First-principles data

We ran r2SCAN on HSE06 geometries on a nickel dopant on a boron site (NiB) in boron nitride (BN) in #216 (charge +1, spin 1, about Cs symmetry, nucleus: B with 4 N at 1.53 to 1.57 Å, 2.61 Å from the atom with the most spin, mean of 2 alike) and found that its quadrupole coupling eQVzz/h of ¹¹B is -0.25 MHz and its net spin on the atom (in its Voronoi cell) is 0.003 electrons.